Calculated properties

Pd3Co3Si2Ge in Pm / revTPSS / magnetization M 0.3 μ_B/atom
Ni8CN in P4/mmm / MACE-MPA-0 (machine-learned potential) / compression modulus 217 GPa